Simulation summary

Compound  Space group  Case  Functional  ΔE_ads of undissociated CH₄ at the r²SCAN level [eV]
ThNiRhAl2  P4/nmm  (112) surface  r2SCAN  -0.27